Computed values

Ti6HfAl (P-6m2), periodic 1/1 multilayer by PET-OMAD-S (machine-learned potential) => θD from the mean sound velocity 349.1 K